Computed values

- Zr₄Mn₃Fe₃Co₂ in Amm2, (001) slab: DFT-r2SCAN surface formation energy 2.21 J m⁻²
- Li₈Mg₃Zn₃S₁₀ in Pmm2: DFT-r2SCAN net spin moment 0.00 μB per atom